Computed values

At the B3LYP-D4/C-PCM with 12 explicit outer waters level, [NbOF₃(OH)₂]²⁻(aq) (S = 0 state in an octahedral environment) shows an average first-shell Nb–F distance of 2.068 Å, a mean bond length ⟨Nb–O_oxo⟩ of 1.767 Å, a ⟨r(Nb–O_OH)⟩ of 1.977 Å, a number of H-bonds donated by the solute to the outer waters of 2 and a no. of H-bonds accepted from outer H₂O of 9.